Relaxed structures from a DFT study of Ga at the coincidence interface of Mo(110) with β-Si3N4(0001)

They can include metastable forms and reference structures, such as a clean host or a free molecule. Learned potentials proposed many of the starting structures, and made any amorphous part.

A periodic cell (GaMo89N64Si48), relaxed in r2SCAN with the first 43 atoms held:
202
Lattice="0 7.7175 0 -13.6428 0 0 -1.589 -1.1952 25.0863" pbc="T T T"
Mo -8.42 0.877 0.298
Mo -11.044 1.123 0.42
Mo -5.679 1.087 0.377
Mo -12.134 3.573 0.398
Mo -6.43 3.648 0.365
Mo -1.152 3.65 0.389
Mo -9.145 3.692 0.401
Mo -12.894 6.326 0.419
Mo -1.97 6.362 0.403
Mo -0.095 1.065 0.539
Mo -3.803 3.901 0.468
Mo -4.747 6.328 0.488
Mo -2.956 1.171 0.599
Mo -10.226 6.048 0.669
Mo -7.429 6.262 0.733
N -11.529 1.501 22.033
N -2.222 1.028 22.066
N -6.637 1.457 22.091
Si -14.833 2.458 22.116
N -9.056 4.964 22.099
N -4.761 5.199 22.065
N -13.46 5.405 22.12
Si -10.848 -0.092 22.189
Si -8.401 1.648 22.213
Si -4.013 3.615 22.18
N -2.261 3.849 22.215
Si -1.586 5.47 22.223
Si -7.99 6.339 22.232
N -9.079 0.025 22.329
N -4.514 -0.034 23.431
Si -12.052 2.371 23.426
N -13.751 2.521 23.428
Si -2.784 0.249 23.51
Si -5.623 1.343 23.496
Si -12.49 5.491 23.542
Si -5.175 6.053 23.508
N -11.491 -0.788 23.635
N -8.998 2.539 23.582
N -4.45 2.666 23.573
N -11.335 4.028 23.596
Si -9.538 4.213 23.588
N -6.906 6.341 23.62
N -2.11 6.243 23.74
Mo -10.146 2.356 2.58
Mo -7.405 2.402 2.605
Mo -13.804 4.975 2.601
Mo -11.974 7.517 2.643
Mo -6.496 -0.106 2.723
Mo -12.897 2.393 2.7
Mo -4.699 2.44 2.679
Mo -1.968 2.446 2.658
Mo -11.072 4.909 2.687
Mo -8.305 4.925 2.748
Mo -5.59 4.967 2.725
Mo -2.88 5.013 2.678
Mo -9.244 7.548 2.682
Mo -1.066 7.538 2.673
Mo -3.807 7.559 2.679
Mo -13.788 1.12 4.888
Mo -11.056 1.101 4.899
Mo -8.339 1.113 4.893
Mo -5.597 1.125 4.895
Mo -2.871 1.123 4.907
Mo -11.975 3.667 4.893
Mo -9.239 3.664 4.897
Mo -6.503 3.676 4.918
Mo -3.769 3.699 4.914
Mo -1.059 3.702 4.905
Mo -12.879 6.253 4.887
Mo -10.154 6.25 4.904
Mo -7.424 6.257 4.922
Mo -4.699 6.259 4.923
Mo -1.958 6.27 4.901
Mo -11.968 -0.174 7.119
Mo -9.226 -0.17 7.123
Mo -6.505 -0.164 7.139
Mo -3.77 -0.161 7.139
Mo -1.064 -0.158 7.139
Mo -12.878 2.406 7.121
Mo -10.14 2.395 7.115
Mo -7.402 2.41 7.13
Mo -4.672 2.414 7.127
Mo -1.956 2.411 7.129
Mo -13.784 4.975 7.141
Mo -11.061 4.967 7.122
Mo -8.318 4.966 7.141
Mo -2.868 4.994 7.143
Mo -5.584 4.99 7.152
Mo -11.059 1.136 9.329
Mo -8.311 1.123 9.344
Mo -13.8 1.162 9.343
Mo -9.228 3.689 9.334
Mo -12.862 6.265 9.332
Mo -5.597 1.068 9.357
Mo -2.896 1.123 9.394
Mo -11.937 3.662 9.383
Mo -6.469 3.674 9.365
Mo -3.728 3.728 9.37
Mo -1.056 3.723 9.375
Mo -10.143 6.225 9.359
Mo -7.394 6.252 9.366
Mo -4.702 6.252 9.4
Mo -1.962 6.285 9.39
Mo -9.166 -0.164 11.409
Ga -4.759 2.429 11.441
Mo -1.043 -0.169 11.542
Mo -12.008 -0.13 11.465
Mo -7.442 2.414 11.513
Mo -13.583 4.971 11.501
Mo -10.165 2.347 11.598
Mo -12.909 2.362 11.581
Mo -8.292 4.839 11.567
Mo -10.959 5.027 11.596
Mo -2.854 5.039 11.645
Mo -5.616 5.082 11.61
Mo -6.438 -0.081 11.663
Mo -3.74 -0.129 11.664
Mo -1.996 2.276 11.662
N -2.39 0.678 13.1
N -11.57 1.407 13.327
N -2.423 3.619 13.29
N -6.823 1.321 13.461
Si -4.144 3.55 13.519
N -9.157 4.974 13.523
N -4.69 5.178 13.527
Si -1.309 6.155 13.474
Si -10.917 -0.322 13.569
Si -8.558 1.589 13.592
Si -14.353 3.353 13.572
Si -8.044 6.33 13.584
N -9.193 -0.047 13.67
N -13.692 4.993 13.797
N -4.627 0.008 14.733
Si -2.87 0.257 14.785
Si -5.737 1.38 14.841
Si -12.07 2.217 14.835
N -11.384 3.841 14.841
Si -9.634 4.068 14.905
Si -5.276 6.093 14.87
N -13.815 2.459 14.955
N -8.936 2.472 15.025
N -4.642 2.753 14.955
Si -12.459 5.201 15.014
N -7.033 6.265 14.992
N -2.049 6.446 14.989
N -11.475 6.647 15.024
N -2.352 1.085 16.27
N -11.617 1.394 16.324
Si -1.247 2.452 16.318
Si -4.065 3.661 16.349
N -2.298 3.878 16.259
N -4.796 5.268 16.345
Si -10.881 -0.201 16.42
N -9.121 -0.013 16.405
N -6.65 1.422 16.353
Si -8.407 1.603 16.425
N -9.135 4.896 16.378
N -13.452 5.29 16.446
Si -1.571 5.488 16.369
Si -8.061 6.29 16.414
N -4.582 0.009 17.738
Si -2.824 0.21 17.738
Si -5.63 1.426 17.775
Si -12.129 2.265 17.753
N -13.902 2.406 17.767
N -4.563 2.835 17.798
N -11.406 3.875 17.794
Si -9.64 4.063 17.821
Si -5.297 6.113 17.787
N -7.062 6.278 17.843
N -2.065 6.333 17.812
N -8.88 2.47 17.855
Si -12.45 5.296 17.86
N -11.385 6.703 17.869
N -2.297 1.029 19.196
N -11.616 1.438 19.204
N -6.608 1.461 19.231
Si -1.238 2.443 19.213
Si -4.041 3.668 19.248
N -2.282 3.866 19.23
N -4.805 5.259 19.224
Si -10.852 -0.152 19.29
N -9.092 0.022 19.321
Si -8.372 1.632 19.296
N -9.113 4.909 19.255
N -13.444 5.344 19.287
Si -1.574 5.481 19.274
Si -8.047 6.316 19.298
Si -2.804 0.191 20.647
Si -12.107 2.319 20.622
N -13.873 2.447 20.636
N -11.365 -0.963 20.746
N -4.565 0.002 20.675
Si -5.61 1.426 20.664
N -8.867 2.483 20.731
N -4.525 2.812 20.689
N -11.388 3.931 20.713
Si -9.611 4.087 20.707
Si -12.433 5.352 20.708
Si -5.283 6.103 20.67
N -7.042 6.31 20.729
N -2.079 6.304 20.73

A periodic cell (GaMo89N64Si48), relaxed in r2SCAN with the first 43 atoms held:
202
Lattice="0 7.7175 0 -13.6428 0 0 -1.589 -1.1952 25.0863" pbc="T T T"
Mo -8.42 0.877 0.298
Mo -11.044 1.123 0.42
Mo -5.679 1.087 0.377
Mo -12.134 3.573 0.398
Mo -6.43 3.648 0.365
Mo -1.152 3.65 0.389
Mo -9.145 3.692 0.401
Mo -12.894 6.326 0.419
Mo -1.97 6.362 0.403
Mo -0.095 1.065 0.539
Mo -3.803 3.901 0.468
Mo -4.747 6.328 0.488
Mo -2.956 1.171 0.599
Mo -10.226 6.048 0.669
Mo -7.429 6.262 0.733
N -11.529 1.501 22.033
N -2.222 1.028 22.066
N -6.637 1.457 22.091
Si -14.833 2.458 22.116
N -9.056 4.964 22.099
N -4.761 5.199 22.065
N -13.46 5.405 22.12
Si -10.848 -0.092 22.189
Si -8.401 1.648 22.213
Si -4.013 3.615 22.18
N -2.261 3.849 22.215
Si -1.586 5.47 22.223
Si -7.99 6.339 22.232
N -9.079 0.025 22.329
N -4.514 -0.034 23.431
Si -12.052 2.371 23.426
N -13.751 2.521 23.428
Si -2.784 0.249 23.51
Si -5.623 1.343 23.496
Si -12.49 5.491 23.542
Si -5.175 6.053 23.508
N -11.491 -0.788 23.635
N -8.998 2.539 23.582
N -4.45 2.666 23.573
N -11.335 4.028 23.596
Si -9.538 4.213 23.588
N -6.906 6.341 23.62
N -2.11 6.243 23.74
Mo -10.163 2.35 2.573
Mo -7.418 2.393 2.604
Mo -0.179 4.969 2.599
Mo -11.992 7.508 2.639
Mo -6.506 -0.112 2.717
Mo -12.913 2.385 2.697
Mo -4.712 2.434 2.675
Mo -1.986 2.443 2.653
Mo -11.087 4.902 2.679
Mo -8.317 4.916 2.743
Mo -5.603 4.961 2.725
Mo -2.892 5.006 2.679
Mo -9.255 7.54 2.681
Mo -1.082 7.532 2.67
Mo -3.82 7.551 2.678
Mo -13.829 1.103 4.876
Mo -11.084 1.087 4.892
Mo -8.362 1.101 4.875
Mo -5.621 1.111 4.892
Mo -2.9 1.107 4.91
Mo -12.004 3.649 4.883
Mo -9.265 3.652 4.883
Mo -6.527 3.663 4.91
Mo -3.8 3.682 4.91
Mo -1.085 3.686 4.903
Mo -12.909 6.238 4.879
Mo -10.183 6.238 4.891
Mo -7.448 6.246 4.922
Mo -4.724 6.246 4.918
Mo -1.995 6.252 4.901
Mo -12.021 -0.186 7.093
Mo -9.269 -0.193 7.111
Mo -6.539 -0.19 7.148
Mo -3.808 -0.183 7.142
Mo -1.09 -0.19 7.136
Mo -12.924 2.382 7.109
Mo -10.172 2.366 7.098
Mo -7.451 2.389 7.124
Mo -4.719 2.392 7.133
Mo -2.009 2.393 7.132
Mo -11.1 4.944 7.094
Mo -8.362 4.94 7.101
Mo -13.839 4.951 7.118
Mo -5.62 4.963 7.149
Mo -2.909 4.974 7.156
Mo -5.652 1.045 9.322
Mo -13.868 1.133 9.344
Mo -11.112 1.093 9.302
Mo -8.355 1.091 9.34
Mo -12.013 3.602 9.299
Mo -6.573 3.683 9.309
Mo -12.899 6.205 9.318
Mo -10.165 6.229 9.253
Mo -2.927 1.072 9.375
Mo -9.307 3.666 9.355
Mo -3.821 3.684 9.395
Mo -1.12 3.673 9.373
Mo -7.46 6.217 9.355
Mo -4.761 6.228 9.446
Mo -2.035 6.258 9.411
Mo -12.021 -0.226 11.402
Mo -9.266 -0.208 11.43
Mo -4.779 2.42 11.381
Mo -1.043 -0.175 11.525
Mo -7.446 2.403 11.501
Ga -11.078 4.921 11.451
Mo -13.699 4.954 11.451
Mo -6.524 -0.099 11.633
Mo -10.21 2.261 11.569
Mo -12.893 2.368 11.562
Mo -8.366 4.819 11.627
Mo -2.104 2.261 11.731
Mo -5.707 5.036 11.651
Mo -2.87 5.001 11.663
Mo -3.81 -0.076 11.778
N -2.333 0.67 13.132
N -11.515 1.496 13.389
N -2.354 3.644 13.364
N -6.789 1.332 13.454
Si -4.101 3.522 13.5
N -4.662 5.192 13.494
Si -1.325 6.114 13.462
Si -10.927 -0.196 13.559
Si -8.529 1.591 13.599
Si -14.291 3.362 13.586
N -8.887 4.929 13.605
Si -7.947 6.371 13.611
N -9.167 -0.051 13.667
N -13.646 5.009 13.773
N -4.567 0.032 14.701
Si -2.811 0.265 14.804
Si -5.69 1.405 14.836
Si -12.005 2.284 14.88
N -11.315 3.902 14.856
Si -9.559 4.088 14.929
Si -5.216 6.114 14.869
N -13.753 2.496 14.982
N -8.913 2.468 15.032
N -4.608 2.78 14.978
Si -12.414 5.246 14.99
N -6.954 6.334 15.031
N -2.016 6.444 14.993
N -11.445 6.697 14.995
N -2.301 1.095 16.28
N -11.567 1.424 16.347
N -6.613 1.438 16.35
Si -1.203 2.471 16.33
N -2.257 3.889 16.284
N -4.744 5.29 16.347
Si -10.845 -0.181 16.413
N -9.082 -0.004 16.409
Si -8.37 1.61 16.429
Si -4.025 3.677 16.358
N -9.078 4.91 16.401
N -13.41 5.313 16.432
Si -1.53 5.496 16.373
Si -8.011 6.31 16.428
N -4.549 0.025 17.734
Si -2.79 0.221 17.741
Si -5.601 1.442 17.774
Si -12.096 2.279 17.772
N -13.868 2.42 17.784
N -4.536 2.85 17.805
N -11.374 3.889 17.806
Si -9.608 4.073 17.829
Si -5.262 6.128 17.789
N -2.033 6.343 17.814
N -8.852 2.478 17.858
Si -12.42 5.309 17.853
N -7.026 6.293 17.862
N -11.357 6.717 17.861
N -2.277 1.037 19.202
N -11.594 1.444 19.217
N -6.588 1.468 19.228
Si -1.219 2.452 19.219
N -2.262 3.873 19.239
N -4.78 5.27 19.229
Si -10.833 -0.147 19.29
N -9.073 0.027 19.325
Si -8.353 1.636 19.296
Si -4.021 3.677 19.254
N -9.091 4.915 19.265
N -13.424 5.352 19.28
Si -1.553 5.487 19.274
Si -8.026 6.322 19.304
Si -2.794 0.193 20.645
Si -12.099 2.324 20.627
N -13.863 2.452 20.644
N -11.355 -0.961 20.744
N -4.556 0.006 20.677
Si -5.602 1.43 20.665
N -8.858 2.485 20.731
N -4.516 2.815 20.691
N -11.379 3.934 20.718
Si -9.602 4.089 20.707
Si -12.425 5.355 20.707
Si -5.273 6.108 20.672
N -7.031 6.314 20.739
N -2.068 6.308 20.729

A periodic cell (GaMo89N64Si48), relaxed in r2SCAN with the first 43 atoms held:
202
Lattice="0 7.7175 0 -13.6428 0 0 -1.589 -1.1952 25.0863" pbc="T T T"
Mo -8.42 0.877 0.298
Mo -11.044 1.123 0.42
Mo -5.679 1.087 0.377
Mo -12.134 3.573 0.398
Mo -6.43 3.648 0.365
Mo -1.152 3.65 0.389
Mo -9.145 3.692 0.401
Mo -12.894 6.326 0.419
Mo -1.97 6.362 0.403
Mo -0.095 1.065 0.539
Mo -3.803 3.901 0.468
Mo -4.747 6.328 0.488
Mo -2.956 1.171 0.599
Mo -10.226 6.048 0.669
Mo -7.429 6.262 0.733
N -11.529 1.501 22.033
N -2.222 1.028 22.066
N -6.637 1.457 22.091
Si -14.833 2.458 22.116
N -9.056 4.964 22.099
N -4.761 5.199 22.065
N -13.46 5.405 22.12
Si -10.848 -0.092 22.189
Si -8.401 1.648 22.213
Si -4.013 3.615 22.18
N -2.261 3.849 22.215
Si -1.586 5.47 22.223
Si -7.99 6.339 22.232
N -9.079 0.025 22.329
N -4.514 -0.034 23.431
Si -12.052 2.371 23.426
N -13.751 2.521 23.428
Si -2.784 0.249 23.51
Si -5.623 1.343 23.496
Si -12.49 5.491 23.542
Si -5.175 6.053 23.508
N -11.491 -0.788 23.635
N -8.998 2.539 23.582
N -4.45 2.666 23.573
N -11.335 4.028 23.596
Si -9.538 4.213 23.588
N -6.906 6.341 23.62
N -2.11 6.243 23.74
Mo -10.157 2.347 2.577
Mo -7.411 2.389 2.602
Mo -0.173 4.964 2.605
Mo -11.985 7.506 2.645
Mo -6.503 -0.118 2.724
Mo -12.906 2.381 2.697
Mo -4.706 2.429 2.676
Mo -1.976 2.434 2.662
Mo -11.082 4.901 2.681
Mo -8.315 4.914 2.745
Mo -5.597 4.956 2.726
Mo -2.888 5.001 2.677
Mo -9.251 7.537 2.686
Mo -3.812 7.545 2.682
Mo -1.075 7.527 2.672
Mo -13.809 1.095 4.89
Mo -11.075 1.082 4.898
Mo -8.359 1.093 4.889
Mo -5.61 1.105 4.894
Mo -2.886 1.1 4.913
Mo -11.996 3.643 4.896
Mo -9.252 3.646 4.885
Mo -6.52 3.66 4.914
Mo -3.785 3.674 4.917
Mo -1.076 3.675 4.902
Mo -12.897 6.229 4.886
Mo -10.172 6.228 4.897
Mo -7.435 6.241 4.921
Mo -4.711 6.238 4.92
Mo -1.976 6.243 4.912
Mo -11.993 -0.21 7.109
Mo -9.255 -0.202 7.118
Mo -6.526 -0.194 7.147
Mo -3.788 -0.192 7.145
Mo -1.076 -0.192 7.133
Mo -12.901 2.374 7.126
Mo -10.171 2.362 7.107
Mo -7.427 2.378 7.119
Mo -4.696 2.386 7.13
Mo -13.815 4.935 7.136
Mo -11.079 4.926 7.111
Mo -8.364 4.945 7.13
Mo -1.973 2.378 7.151
Mo -5.601 4.957 7.151
Mo -2.884 4.963 7.161
Mo -5.628 1.025 9.325
Mo -11.064 1.099 9.335
Mo -8.345 1.098 9.334
Mo -9.247 3.65 9.324
Mo -6.536 3.676 9.305
Mo -12.909 6.193 9.273
Mo -13.795 1.107 9.39
Mo -2.905 1.065 9.374
Mo -11.965 3.618 9.368
Mo -3.789 3.668 9.397
Mo -1.079 3.669 9.407
Mo -10.192 6.195 9.361
Mo -7.439 6.215 9.363
Mo -4.739 6.224 9.434
Mo -2.012 6.237 9.419
Ga -12.088 -0.308 11.386
Mo -9.233 -0.192 11.404
Mo -4.758 2.392 11.381
Mo -1.093 -0.19 11.515
Mo -7.412 2.399 11.487
Mo -13.551 4.946 11.495
Mo -6.522 -0.108 11.63
Mo -12.912 2.327 11.624
Mo -10.24 2.343 11.581
Mo -8.328 4.812 11.569
Mo -10.937 4.916 11.587
Mo -5.674 5.026 11.642
Mo -2.059 2.268 11.732
Mo -2.888 4.989 11.662
Mo -3.805 -0.093 11.787
N -2.355 0.668 13.136
N -6.796 1.327 13.449
N -11.502 1.581 13.426
N -2.354 3.641 13.363
Si -1.37 6.102 13.448
Si -10.953 -0.09 13.518
Si -4.103 3.516 13.498
N -9.132 4.995 13.517
N -4.662 5.185 13.496
Si -8.529 1.625 13.578
Si -14.293 3.362 13.598
Si -8.04 6.367 13.571
N -9.199 -0.005 13.651
N -13.663 5.024 13.772
N -4.598 0.021 14.699
Si -2.837 0.261 14.806
Si -5.705 1.405 14.83
Si -12.02 2.328 14.906
N -11.357 3.948 14.881
Si -9.607 4.114 14.911
Si -5.259 6.102 14.85
N -11.502 6.764 14.937
N -13.768 2.512 15.003
N -8.912 2.513 15.013
N -4.617 2.775 14.974
Si -12.448 5.294 14.993
N -7.019 6.287 14.979
N -2.039 6.442 14.991
N -2.32 1.096 16.281
N -6.631 1.438 16.342
Si -1.226 2.476 16.338
N -2.279 3.895 16.288
N -4.783 5.289 16.335
Si -10.869 -0.153 16.387
N -9.105 0.018 16.384
N -11.575 1.454 16.357
Si -8.387 1.633 16.413
Si -4.048 3.682 16.354
N -9.114 4.931 16.384
N -13.433 5.344 16.434
Si -1.555 5.504 16.375
Si -8.041 6.323 16.407
N -4.567 0.027 17.73
Si -2.809 0.225 17.744
Si -5.617 1.444 17.768
Si -12.113 2.295 17.782
N -13.886 2.427 17.789
N -8.862 2.494 17.848
N -4.552 2.853 17.802
N -11.393 3.905 17.809
Si -9.626 4.087 17.82
Si -12.436 5.326 17.85
Si -5.284 6.131 17.78
N -7.049 6.302 17.841
N -2.056 6.346 17.818
N -11.372 6.734 17.838
N -2.289 1.04 19.203
N -11.603 1.452 19.217
N -6.599 1.472 19.225
Si -1.232 2.456 19.224
N -2.275 3.877 19.241
N -4.798 5.272 19.221
Si -10.842 -0.139 19.278
N -9.083 0.036 19.312
Si -8.363 1.646 19.288
Si -4.035 3.68 19.251
N -9.103 4.924 19.258
N -13.434 5.362 19.28
Si -1.566 5.491 19.275
Si -8.037 6.331 19.295
Si -2.801 0.195 20.648
Si -12.103 2.327 20.63
N -13.868 2.455 20.644
N -11.358 -0.957 20.736
N -4.562 0.007 20.675
Si -5.608 1.432 20.662
N -8.862 2.489 20.729
N -4.523 2.818 20.689
N -11.384 3.938 20.718
Si -9.606 4.093 20.705
Si -12.429 5.359 20.705
Si -5.28 6.109 20.67
N -7.038 6.317 20.731
N -2.075 6.31 20.732

A periodic cell (GaMo89N64Si48), relaxed in r2SCAN with the first 43 atoms held:
202
Lattice="0 7.7175 0 -13.6428 0 0 -1.589 -1.1952 25.0863" pbc="T T T"
Mo -8.42 0.877 0.298
Mo -11.044 1.123 0.42
Mo -5.679 1.087 0.377
Mo -12.134 3.573 0.398
Mo -6.43 3.648 0.365
Mo -1.152 3.65 0.389
Mo -9.145 3.692 0.401
Mo -12.894 6.326 0.419
Mo -1.97 6.362 0.403
Mo -0.095 1.065 0.539
Mo -3.803 3.901 0.468
Mo -4.747 6.328 0.488
Mo -2.956 1.171 0.599
Mo -10.226 6.048 0.669
Mo -7.429 6.262 0.733
N -11.529 1.501 22.033
N -2.222 1.028 22.066
N -6.637 1.457 22.091
Si -14.833 2.458 22.116
N -9.056 4.964 22.099
N -4.761 5.199 22.065
N -13.46 5.405 22.12
Si -10.848 -0.092 22.189
Si -8.401 1.648 22.213
Si -4.013 3.615 22.18
N -2.261 3.849 22.215
Si -1.586 5.47 22.223
Si -7.99 6.339 22.232
N -9.079 0.025 22.329
N -4.514 -0.034 23.431
Si -12.052 2.371 23.426
N -13.751 2.521 23.428
Si -2.784 0.249 23.51
Si -5.623 1.343 23.496
Si -12.49 5.491 23.542
Si -5.175 6.053 23.508
N -11.491 -0.788 23.635
N -8.998 2.539 23.582
N -4.45 2.666 23.573
N -11.335 4.028 23.596
Si -9.538 4.213 23.588
N -6.906 6.341 23.62
N -2.11 6.243 23.74
Mo -10.151 2.359 2.579
Mo -7.404 2.404 2.602
Mo -0.165 4.978 2.605
Mo -11.98 7.519 2.645
Mo -6.496 -0.106 2.72
Mo -12.899 2.394 2.697
Mo -4.699 2.44 2.675
Mo -1.966 2.447 2.66
Mo -11.076 4.911 2.685
Mo -8.308 4.928 2.746
Mo -5.587 4.969 2.723
Mo -2.879 5.012 2.676
Mo -1.069 7.54 2.67
Mo -9.246 7.552 2.68
Mo -3.803 7.557 2.682
Mo -13.793 1.119 4.894
Mo -11.063 1.107 4.898
Mo -8.344 1.114 4.883
Mo -5.591 1.127 4.887
Mo -2.868 1.122 4.91
Mo -11.986 3.671 4.894
Mo -9.243 3.671 4.887
Mo -6.503 3.681 4.909
Mo -3.765 3.698 4.912
Mo -1.058 3.704 4.906
Mo -12.887 6.254 4.888
Mo -10.166 6.257 4.902
Mo -7.418 6.266 4.913
Mo -4.694 6.261 4.917
Mo -1.96 6.268 4.913
Mo -11.976 -0.16 7.124
Mo -9.231 -0.167 7.109
Mo -6.509 -0.16 7.145
Mo -3.763 -0.161 7.145
Mo -1.051 -0.154 7.142
Mo -12.881 2.417 7.128
Mo -10.147 2.404 7.091
Mo -7.396 2.411 7.104
Mo -4.672 2.415 7.122
Mo -1.957 2.418 7.144
Mo -11.069 4.979 7.121
Mo -8.331 4.983 7.109
Mo -5.576 4.99 7.139
Mo -13.781 4.981 7.165
Mo -2.862 4.998 7.158
Mo -11.06 1.114 9.317
Mo -8.33 1.143 9.323
Mo -5.607 1.064 9.313
Mo -9.203 3.723 9.273
Mo -6.501 3.712 9.285
Mo -12.861 6.274 9.343
Mo -2.872 1.106 9.371
Mo -13.804 1.182 9.383
Mo -11.92 3.67 9.389
Mo -3.763 3.709 9.389
Mo -1.057 3.722 9.398
Mo -7.409 6.25 9.357
Mo -10.153 6.254 9.36
Mo -4.704 6.261 9.431
Mo -1.977 6.283 9.432
Mo -9.171 -0.112 11.388
Mo -4.727 2.416 11.367
Ga -10.115 2.504 11.44
Mo -12.029 -0.075 11.518
Mo -7.364 2.427 11.494
Mo -8.296 4.84 11.543
Mo -13.566 4.996 11.517
Mo -1.026 -0.172 11.553
Mo -6.475 -0.097 11.614
Mo -12.868 2.402 11.594
Mo -10.956 5.109 11.625
Mo -2.043 2.294 11.717
Mo -5.659 5.049 11.653
Mo -2.863 4.999 11.664
Mo -3.785 -0.042 11.763
N -2.335 0.682 13.14
N -11.781 1.182 13.441
N -6.752 1.299 13.441
N -2.356 3.649 13.363
Si -8.474 1.563 13.549
Si -4.1 3.509 13.5
N -9.193 4.99 13.499
N -4.655 5.177 13.499
Si -1.346 6.1 13.476
Si -10.896 -0.36 13.612
N -9.173 -0.036 13.636
Si -14.305 3.353 13.604
Si -8.029 6.313 13.555
N -13.662 5.002 13.797
N -4.588 0.003 14.715
Si -2.831 0.253 14.81
Si -5.685 1.387 14.835
N -11.386 3.768 14.823
Si -12.104 2.131 14.856
Si -9.642 4.044 14.876
Si -5.253 6.088 14.853
N -13.822 2.469 14.996
N -8.919 2.45 14.961
N -4.613 2.763 14.975
Si -12.436 5.154 15.027
N -7.019 6.244 14.969
N -2.028 6.437 15.006
N -11.413 6.565 15.057
N -2.34 1.082 16.293
N -6.633 1.416 16.333
Si -1.249 2.458 16.346
N -2.291 3.881 16.295
N -4.784 5.274 16.338
Si -10.863 -0.238 16.436
N -9.105 -0.033 16.389
N -11.619 1.349 16.351
Si -8.394 1.586 16.39
Si -4.055 3.668 16.358
N -9.121 4.865 16.355
Si -1.554 5.482 16.386
Si -8.048 6.265 16.394
N -13.438 5.271 16.455
N -4.577 0.008 17.737
Si -2.819 0.207 17.75
Si -5.625 1.427 17.768
Si -12.124 2.244 17.763
N -13.895 2.402 17.786
N -8.872 2.45 17.827
N -4.563 2.838 17.803
N -11.396 3.854 17.791
Si -9.63 4.044 17.805
Si -5.292 6.112 17.78
N -7.057 6.265 17.831
N -2.052 6.333 17.824
Si -12.439 5.275 17.869
N -11.367 6.676 17.888
N -2.297 1.029 19.206
N -11.611 1.426 19.215
N -6.605 1.457 19.224
Si -1.236 2.441 19.224
N -2.279 3.863 19.242
N -9.103 4.893 19.243
N -4.8 5.26 19.222
Si -10.846 -0.164 19.298
N -9.087 0.013 19.317
Si -8.369 1.622 19.282
Si -4.04 3.667 19.251
N -13.439 5.334 19.293
Si -1.568 5.476 19.281
Si -8.042 6.305 19.288
Si -12.104 2.316 20.624
N -13.87 2.446 20.643
N -4.566 0.001 20.677
Si -2.805 0.189 20.651
Si -5.611 1.425 20.661
N -8.864 2.477 20.722
N -4.527 2.812 20.692
N -11.383 3.927 20.712
Si -9.605 4.083 20.702
Si -12.429 5.347 20.711
Si -5.283 6.102 20.668
N -7.042 6.305 20.726
N -2.077 6.304 20.733
N -11.359 -0.97 20.753
